Computed values

## CH2CHCCH* + O* → CHCHCCH* + OH* step on the (110) surface of Mo
harmonic transition-state theory on optB88-vdW//rev-vdW-DF2 results
remark: the same calculation in rev-vdW-DF2 missed its lab check on barriers
log10 of the forward rate constant in s⁻¹ (200 °C, per site at unit coverages): -1.8
log10 of the forward rate constant in s⁻¹ (300 °C, per site at unit coverages): 0.7
log10 of the forward rate constant in s⁻¹ (400 °C, per site at unit coverages): 2.6
log10 of the backward rate constant in s⁻¹ (300 °C, per site at unit coverages): 7.4

## the reaction MoH* → Mo* + H* on Mo/N-terminated β-Mo2N(001)
harmonic transition-state theory on optB88-vdW//rev-vdW-DF2 results
remark: the same calculation in rev-vdW-DF2 missed its lab check on barriers
log10 of the forward rate constant in s⁻¹ (200 °C): 9.8
log10 of the forward rate constant in s⁻¹ (300 °C): 10.4
log10 of the forward rate constant in s⁻¹ (400 °C): 10.9
log10 of the backward rate constant in s⁻¹ (300 °C, per site at unit coverages): 11.6

## elementary step acac* + N2H4* -> Hacac* + NH2NH* on the Ru(0001) surface, Hacac: acetylacetone (enol), acac: acetylacetonate
harmonic transition-state theory on r2SCAN+rVV10//rev-vdW-DF2 results
remark: the same calculation in rev-vdW-DF2 missed its lab check on barriers; close to its periodic image, so may depend on the cell's size; a lower minimum lies just before the saddle
log10 of the forward rate constant in s⁻¹ (200 °C, per site at unit coverages): 11.1
log10 of the forward rate constant in s⁻¹ (300 °C, per site at unit coverages): 11.3
log10 of the forward rate constant in s⁻¹ (400 °C, per site at unit coverages): 11.4

## reaction Al(CH3)(Cp)* → Al(CH3)* + (Cp)* on Al-terminated θ-CuAl2(001)
harmonic transition-state theory on r2SCAN+rVV10//rev-vdW-DF2 results
remark: the same calculation in rev-vdW-DF2 missed its lab check on barriers; a bond is so stretched that an adsorbate may be little more than its pieces
log10 of the forward rate constant in s⁻¹ (200 °C): 12.2
log10 of the forward rate constant in s⁻¹ (300 °C): 12.2
log10 of the forward rate constant in s⁻¹ (400 °C): 12.2

## the reaction CH3CH(CH3)NC(CH3)N* → CH3C(CH3)NC(CH3)N* + H* on Al/Ni-terminated NiAl(110)
harmonic transition-state theory on optB88-vdW//rev-vdW-DF2 results
remark: the same calculation in rev-vdW-DF2 missed its lab check on barriers
log10 of the forward rate constant in s⁻¹ (200 °C): 2.3
log10 of the forward rate constant in s⁻¹ (300 °C): 4.1
log10 of the forward rate constant in s⁻¹ (400 °C): 5.3
log10 of the backward rate constant in s⁻¹ (300 °C, per site at unit coverages): 9.7

## the reaction Al(CH3)2Cl2* → Al(CH3)Cl2* + CH3* on Al-terminated γ-TiAl(110)
harmonic transition-state theory on rev-vdW-DF2 results
remark: this method missed its lab check on barriers; no saddle was found on the path
log10 of the forward rate constant in s⁻¹ (200 °C): 6.4
log10 of the forward rate constant in s⁻¹ (300 °C): 7.3
log10 of the forward rate constant in s⁻¹ (400 °C): 8.0
log10 of the backward rate constant in s⁻¹ (300 °C, per site at unit coverages): 5.2

## CCHCHCHCCH2CH2CO* → CCHCHCHCCHCH2CO* + H* on Rh(211)
harmonic transition-state theory on optB88-vdW//rev-vdW-DF2 results
remark: the same calculation in rev-vdW-DF2 missed its lab check on barriers
log10 of the forward rate constant in s⁻¹ (200 °C): 7.9
log10 of the forward rate constant in s⁻¹ (300 °C): 8.7
log10 of the forward rate constant in s⁻¹ (400 °C): 9.3
log10 of the backward rate constant in s⁻¹ (300 °C, per site at unit coverages): 5.0

## the reaction CH2C(O)CHO* + O* → CH2C(O)CO* + OH* on Cu(111)
harmonic transition-state theory on RPBE//rev-vdW-DF2 results
log10 of the forward rate constant in s⁻¹ (200 °C, per site at unit coverages): 1.9
log10 of the forward rate constant in s⁻¹ (300 °C, per site at unit coverages): 4.0
log10 of the forward rate constant in s⁻¹ (400 °C, per site at unit coverages): 5.4
log10 of the backward rate constant in s⁻¹ (300 °C, per site at unit coverages): 3.4

## dissociation of adsorbed SiHI into adsorbed SiH and I on the Ni/Si-terminated NiSi(111) surface
harmonic transition-state theory on rev-vdW-DF2 results
remark: this method missed its lab check on barriers
log10 of the forward rate constant in s⁻¹ (200 °C): 9.3
log10 of the forward rate constant in s⁻¹ (300 °C): 9.9
log10 of the forward rate constant in s⁻¹ (400 °C): 10.3
log10 of the backward rate constant in s⁻¹ (300 °C, per site at unit coverages): 1.8

## *Co(CH2CHCH) → *Co + *CH2CHCH on Co(0001)
harmonic transition-state theory on RPBE//rev-vdW-DF2 results
remark: the saddle has no imaginary mode on a rigid slab
log10 of the forward rate constant in s⁻¹ (200 °C): 11.6
log10 of the forward rate constant in s⁻¹ (300 °C): 11.8
log10 of the forward rate constant in s⁻¹ (400 °C): 11.9
log10 of the backward rate constant in s⁻¹ (300 °C, per site at unit coverages): 10.9

## *CH3C(CH)O → *CH3C(C)O + *H on RuAl(100) (Al-terminated)
harmonic transition-state theory on r2SCAN+rVV10//rev-vdW-DF2 results
remark: the same calculation in rev-vdW-DF2 missed its lab check on barriers; a much lower path may exist
log10 of the forward rate constant in s⁻¹ (200 °C): -0.9
log10 of the forward rate constant in s⁻¹ (300 °C): 1.5
log10 of the forward rate constant in s⁻¹ (400 °C): 3.1
log10 of the backward rate constant in s⁻¹ (300 °C, per site at unit coverages): 3.8

## H-elimination step cyclo[CH(O)CH2CH2CHCHCH2CH2CH]* → cyclo[CCH2CH2CHCH(O)CH2CH2CH]* + H* on an Ir(211) slab
harmonic transition-state theory on r2SCAN+rVV10//rev-vdW-DF2 results
remark: the same calculation in rev-vdW-DF2 missed its lab check on barriers
log10 of the forward rate constant in s⁻¹ (200 °C): 13.0
log10 of the forward rate constant in s⁻¹ (300 °C): 13.1
log10 of the forward rate constant in s⁻¹ (400 °C): 13.1
log10 of the backward rate constant in s⁻¹ (300 °C, per site at unit coverages): 4.9

## the reaction Ti(CH3CH(CH3)O)(NH2)* + H* → Ti(NH2)* + CH3CH(CH3)OH* on N/Ti-terminated TiN(100)
harmonic transition-state theory on r2SCAN+rVV10//rev-vdW-DF2 results
remark: the same calculation in rev-vdW-DF2 missed its lab check on barriers
log10 of the forward rate constant in s⁻¹ (200 °C, per site at unit coverages): -15.3
log10 of the forward rate constant in s⁻¹ (300 °C, per site at unit coverages): -10.3
log10 of the forward rate constant in s⁻¹ (400 °C, per site at unit coverages): -6.8
log10 of the backward rate constant in s⁻¹ (300 °C, per site at unit coverages): 9.6

## the reaction SiHBr3* → SiHBr2* + Br* on Si-terminated hexagonal MoSi2(10-11)
harmonic transition-state theory on optB88-vdW//rev-vdW-DF2 results
remark: the same calculation in rev-vdW-DF2 missed its lab check on barriers; the saddle is mainly another motion than the bond's breaking; further bonds break past the saddle
log10 of the forward rate constant in s⁻¹ (200 °C): 8.8
log10 of the forward rate constant in s⁻¹ (300 °C): 9.5
log10 of the forward rate constant in s⁻¹ (400 °C): 9.9
log10 of the reaction probability per collision from the gas (300 °C): -2.2

## the reaction OSiO* → SiO* + O* on Al-terminated Al3Ta(110)
harmonic transition-state theory on optB88-vdW//rev-vdW-DF2 results
remark: the same calculation in rev-vdW-DF2 missed its lab check on barriers; the surface itself rearranges; only an estimate, as no saddle converged
log10 of the forward rate constant in s⁻¹ (200 °C): 7.6
log10 of the forward rate constant in s⁻¹ (300 °C): 8.7
log10 of the forward rate constant in s⁻¹ (400 °C): 9.4
log10 of the backward rate constant in s⁻¹ (300 °C, per site at unit coverages): 13.1

## CH3CH2CH2C* → CH3CH2CHC* + H* on W(110)
harmonic transition-state theory on optB88-vdW//rev-vdW-DF2 results
remark: the same calculation in rev-vdW-DF2 missed its lab check on barriers
log10 of the forward rate constant in s⁻¹ (200 °C): 8.9
log10 of the forward rate constant in s⁻¹ (300 °C): 9.6
log10 of the forward rate constant in s⁻¹ (400 °C): 10.1
log10 of the backward rate constant in s⁻¹ (300 °C, per site at unit coverages): 8.0

## reaction Ti(CH3CH(CH3)O)3* → Ti(CH3CH(CH3)O)2* + CH3CH(CH3)O* on Si-terminated C49-TiSi2(021) (axes a < c < b)
harmonic transition-state theory on rev-vdW-DF2 results
remark: this method missed its lab check on barriers
log10 of the forward rate constant in s⁻¹ (200 °C): 7.7
log10 of the forward rate constant in s⁻¹ (300 °C): 8.5
log10 of the forward rate constant in s⁻¹ (400 °C): 9.2

## SiN_ads → N_ads + Si_ads on tetragonal-phase WSi2(112), Si-terminated
harmonic transition-state theory on RPBE//rev-vdW-DF2 results
remark: the surface itself rearranges; the saddle has no imaginary mode on a rigid slab
log10 of the forward rate constant in s⁻¹ (200 °C): 7.7
log10 of the forward rate constant in s⁻¹ (300 °C): 8.7
log10 of the forward rate constant in s⁻¹ (400 °C): 9.3

## dissociation of adsorbed C2H5 into adsorbed C2H4 and H on the Al/Sc-terminated Al3Sc(111) surface
harmonic transition-state theory on RPBE//rev-vdW-DF2 results
log10 of the forward rate constant in s⁻¹ (200 °C): 6.6
log10 of the forward rate constant in s⁻¹ (300 °C): 7.9
log10 of the forward rate constant in s⁻¹ (400 °C): 8.8
log10 of the backward rate constant in s⁻¹ (300 °C, per site at unit coverages): 8.5

## SiH3F_ad → SiH2F_ad + H_ad on RhSi(011) (MnP-type, Si-terminated, axes b < a < c)
harmonic transition-state theory on RPBE//rev-vdW-DF2 results
remark: no saddle was found on the path
log10 of the forward rate constant in s⁻¹ (200 °C): 11.7
log10 of the forward rate constant in s⁻¹ (300 °C): 12.3
log10 of the forward rate constant in s⁻¹ (400 °C): 12.7
log10 of the backward rate constant in s⁻¹ (300 °C, per site at unit coverages): 5.4
log10 of the reaction probability per collision from the gas (300 °C): -3.4

## breakdown of CNH already adsorbed on Co/Si-terminated CoSi(100) into NH* and adsorbed C
harmonic transition-state theory on optB88-vdW//rev-vdW-DF2 results
remark: the same calculation in rev-vdW-DF2 missed its lab check on barriers
log10 of the forward rate constant in s⁻¹ (200 °C): -9.6
log10 of the forward rate constant in s⁻¹ (300 °C): -6.1
log10 of the forward rate constant in s⁻¹ (400 °C): -3.6

## the reaction BN* → B* + N* on Ni-terminated δ-Ni2Si(100) (axes b < a < c)
harmonic transition-state theory on r2SCAN+rVV10//rev-vdW-DF2 results
remark: the same calculation in rev-vdW-DF2 missed its lab check on barriers; the saddle has no imaginary mode on a rigid slab; the surface itself rearranges
log10 of the forward rate constant in s⁻¹ (200 °C): -8.5
log10 of the forward rate constant in s⁻¹ (300 °C): -4.8
log10 of the forward rate constant in s⁻¹ (400 °C): -2.2
log10 of the backward rate constant in s⁻¹ (300 °C, per site at unit coverages): 5.4

## the reaction Ir(Me-amd)(CO)2* + H* → Ir(CO)2* + HMe-amd* on Al/Ir-terminated IrAl(110), HMe-amd: N,N'-dimethylacetamidine, Me-amd: N,N'-dimethylacetamidinate
harmonic transition-state theory on r2SCAN+rVV10//rev-vdW-DF2 results
remark: the same calculation in rev-vdW-DF2 missed its lab check on barriers; the saddle is only one stage's, and another may be higher; DFT didn't follow the whole path
log10 of the forward rate constant in s⁻¹ (200 °C, per site at unit coverages): 1.6
log10 of the forward rate constant in s⁻¹ (300 °C, per site at unit coverages): 3.5
log10 of the forward rate constant in s⁻¹ (400 °C, per site at unit coverages): 4.9
log10 of the backward rate constant in s⁻¹ (300 °C, per site at unit coverages): 6.7

## the reaction SiH3Cl* → SiH2Cl* + H* on Si-terminated CoSi2(111)
harmonic transition-state theory on r2SCAN+rVV10//rev-vdW-DF2 results
remark: the same calculation in rev-vdW-DF2 missed its lab check on barriers; DFT didn't follow the whole path
log10 of the forward rate constant in s⁻¹ (200 °C): 10.4
log10 of the forward rate constant in s⁻¹ (300 °C): 10.8
log10 of the forward rate constant in s⁻¹ (400 °C): 11.1
log10 of the backward rate constant in s⁻¹ (300 °C, per site at unit coverages): 0.4
log10 of the reaction probability per collision from the gas (300 °C): -1.9